Calculated properties

VPt3Se8 (space group P-3m1)
functional: LDA
net magnetization: 0.13 μB/atom

Nb2CrSi6 (space group C222)
functional: MACE-MPA-0 (machine-learned potential)
remark: without LO-TO splitting
highest Γ-point phonon frequency: 423 cm^-1

GaAl3O6 (space group R3), +1.2% (0001) biaxial strain
functional: r²SCAN
hole effective mass mh* harmonically averaged over directions: 1.886 m_0

CsNaMnH6 (space group F-43m)
functional: PET-OMat-S+D3(BJ) (machine-learned potential)
remark: without LO-TO splitting
highest Γ-point phonon frequency: 1715 cm^-1

CsBrF6 (space group R-3), -1.5% uniaxial strain along [0001]
functional: GGA-PBEsol
total energy per atom referenced to zero strain: 0.407 meV atom⁻¹
longitudinal stress in uniaxial tension (+) or compression (−): -0.438 GPa

Ca2RuNbO6 (space group P4/mmm)
functional: GGA-PBE
net magnetization: 0.11 μB/atom

KLiO8I2 (space group R-3m), pressurized to 2.5 GPa
functional: GLLB-SC
remark: doubtful
hole effective mass mh* harmonically averaged over directions: 3.122 m_0

NbWSi4 (space group F222)
functional: PET-MAD-S 1.6 (machine-learned potential)
VRH shear modulus G: 135.2 GPa
Young's modulus (Voigt–Reuss–Hill average): 327.3 GPa